- Rb2KTa2NbO9 (P3m1): HSE06 hybrid DFT computed band gap 3.95 eV
- ScMoO4F (C2/m, #12), neutral fluorine self-interstitial, pure-element reservoirs, 28-atom supercell: HSE06 hybrid DFT defect formation energy 0.52 eV
- TaMo3Se6Te2 (P1, #1), neutral molybdenum monovacancy (site 3 of 3), periodic cell with 24 atoms: SG4 density of states within about 0.4 eV of the Fermi level 0.517 states/eV per atom
- SrTeF6 (C2/m), (010) surface, 9.5 Å film: HSE06 hybrid DFT computed smallest direct gap 4.467 eV
- CaIn2SnTe4 (P2/m, #10), neutral tin self-interstitial, pure-element reservoirs, 32-atom supercell: DFT (PBEsol) defect formation energy 1.09 eV
- Cs4SeSO6 (P3m1): r2SCAN meta-GGA mean electron mass 1.49 m_e
- Cs2TlSb (Imm2), (100) surface, 6.9 Å film: PET-MAD-S 1.6 (machine-learned potential) surface energy 0.32 J/m2
- ScAlTa2O8 (Cmmm, #65), (100)-oriented surface, thickness t = 9.7 Å: MACE-MPA-0 (machine-learned potential) surface energy 1.74 J/m2
- Sc3Ti5N8 (R-3m): SevenNet-0 (machine-learned potential) bulk modulus 241 GPa
- HgPbSSe (P2/m): HLE17 (remark: doubtful) hole mass (harmonic mean over directions) 1.055 m_e
- PtPd (P-6m2, #187), (11-20)-oriented surface, thickness t = 6.8 Å: r2SCAN+SOC (remark: doubtful: it includes the strain energy of another functional's geometry) surface energy 1.90 J/m2
- Sc4AgZnGa2 (R-3m), neutral Sc-on-Ga antisite, 32-atom cell: r2SCAN-L density of states within about 0.4 eV of the Fermi level 0.926 states/eV per atom
- BaAg5Ga2 (Immm, #71), (010)-oriented surface, thickness t = 11.3 Å: DFT (PBEsol) (remark: doubtful) density of states within about 0.2 eV of the Fermi level 0.526 states/eV per atom
- ScSeS (P-1), (100) surface, 11.2 Å film: r2SCAN meta-GGA electron affinity 3.84 eV
- LiBa2ReN4 (P2_1/m, #11): CAM-B3LYP computed widest gap near the Fermi level 5.731 eV, computed gap between filled and empty levels 5.731 eV
- GaAl7As4Sb4 (R3m, #160), neutral antisite aluminum on the arsenic sublattice (site 4 of 4), pure-element reservoirs, 48-atom supercell: HSE06 hybrid DFT (remark: doubtful: it includes the strain energy of another functional's geometry) defect formation energy 3.74 eV
- RuRh4Al5 (P4/mmm), (110) surface, 8.4 Å film: HSE12 (remark: doubtful: it includes the strain energy of another functional's geometry) surface energy 2.37 J/m2
- Fe2Al3Si (Fd-3m, #227), nickel on the silicon site, substitution level 1/4: r2SCAN meta-GGA lattice constant a 10.66 Å, mean distance from the doped site to its 12 nearest neighbours 2.479 Å, change in volume per atom -0.066 %
- CdHg2Zn2Se5 (I-4m2, #119), (100)-oriented surface, thickness t = 6.3 Å: DFT-LDA computed smallest direct gap 1.021 eV
- Mg2LaSnGe (I4mm): HSE06 hybrid DFT computed band gap 0.00 eV
- ZrCu3 (C2/m), neutral Cu vacancy (site 2 of 3), 36-atom cell, Zr-rich: DFT (PBEsol) defect formation energy 1.09 eV
- Li2TeCl6 (P-31m), neutral Cl vacancy, 27-atom cell: DFT-LDA computed widest gap near the Fermi level 1.254 eV, computed gap between filled and empty levels 0.301 eV
- RuPt5 (Amm2, #38): HSE06 hybrid DFT computed band gap 0.00 eV
- K2Na2ThO4 (C2/m, #12), calcium on the potassium site, substitution level 1/6: HSE06 hybrid DFT substitution energy -1.14 eV